Simulation summary

[r2SCAN] orthorhombic ScHf2Cu4Ge4 in Immm, orthorhombic: heat of formation = -0.48 eV per atom
[r2SCAN+rVV10] triclinic C12H18N4NiO3 in P-1, triclinic: Bader volume averaged over N sites = 11.5 Å^3, Bader volume averaged over H sites = 5.5 Å^3, Bader volume averaged over Ni sites = 12.0 Å^3, Bader volume averaged over C sites = 7.6 Å^3, Bader volume averaged over O sites = 17.9 Å^3
[r2SCAN] monoclinic Rb3VO3Se in P21/m, monoclinic: hole eff. mass (b direction) = 4.6 m_0
[r2SCAN+rVV10] cubic La3FeSb in Pm-3m, cubic: interband ε2 at 0.5 eV = 36, interband ε2 at 0.75 eV = 18, interband ε2 at 1 eV = 14, interband ε2 at 1.25 eV = 16, interband ε2 at 1.5 eV = 15, interband ε2 at 2 eV = 19
[r2SCAN] rhombohedral Ba3Rh2IrO9 in R-3m, rhombohedral: distance between the nearest iridium and oxygen atoms = 2.00 Å, distance between the nearest rhodium and oxygen atoms = 2.01 Å, distance between the nearest barium and oxygen atoms = 2.89 Å
[r2SCAN+rVV10] monoclinic C9H12N2O2S in P21, monoclinic: bulk modulus B = 13 GPa
[HSE06] InSnCl3 in R3c: calculated Eg = 3.70 eV
[r2SCAN+U] rhombohedral CsNpF6 in R-3, rhombohedral: Bader volume averaged over Cs sites = 35.5 Å^3, Bader volume averaged over Np sites = 15.0 Å^3, Bader volume averaged over F sites = 17.2 Å^3